First-principles data

The (100) surface of GaAl4P2As3 (I-4m2) (5.9 Å film) was studied in HISS, where its calculated band gap equals 1.22 eV.
RhYMg (Pnma) was studied in r²SCAN, where its density of states N(E) averaged over approximately EF ± 0.4 eV equals 0.491 states/eV per atom.
Within HSE, the (001) surface of Au6CuIn2 (P42/mnm) (4.0 Å film) (remark: doubtful: it includes the strain energy of another functional's geometry) is found to have a γ_surf of 0.90 J m-2.
Within r²SCAN, the (110) face of ruthenium monoboride (RuB) (I41md) (9.0 Å film) is found to have a γ_surf of 2.82 J m-2.
Within r²SCAN, a vanadium-on-Cu substitution in chalcopyrite copper gallium diselenide (I-42d) (1 in 10) is found to have a total magnetic moment per cell of 3.926 μ_B and a largest on-site spin moment of 2.785 μ_B.
Within r²SCAN+rVV10, the (110) surface of Ru2Co3Al5 (P4/mmm) (8.2 Å film) is found to have a density of states N(E) averaged over approximately EF ± 0.2 eV of 0.664 states/eV per atom.
Within LDA, a W-on-Sc substitution (next to 2 As and 3 S) in Sc8As4S3 (C2/m) (1 in 16) is found to have a density of states N(E) averaged over approximately EF ± 0.4 eV of 0.457 states/eV per atom.
the AgAuPd(100) surface (C2) (6.9 Å film) was studied in GGA-PBEsol, where its density of states N(E) averaged over approximately EF ± 0.2 eV equals 0.439 states/eV per atom.